Calculated properties

Q: What does r2SCAN+SOC give for a neutral Si-on-Ga antisite in Ca2Ir2GaSi (space group P4mm) (24-atom cell)?
A: The mean density of states in a window of roughly ±0.4 eV centred on EF is 0.405 states/eV per atom.